Computed values

cubic Ir (space group Fm-3m), [110] tensile deformation with full transverse and shear relaxation by r2SCAN meta-GGA => frequency of the softest non-translational phonon mode in a small supercell under 5% tensile strain (negative values denote imaginary modes) 2.03 THz, frequency of the softest non-translational phonon mode in a small supercell under 7.5% tensile strain (negative values denote imaginary modes) -0.14 THz
Cu (space group Fm-3m), under a constant hydrostatic pressure of 8 GPa, in tension along [100], other stresses relaxed, stress and strain counted from the hydrostatic state by r2SCAN meta-GGA => frequency of the softest non-translational phonon mode in a small supercell under 7.5% tensile strain (negative values denote imaginary modes) 2.73 THz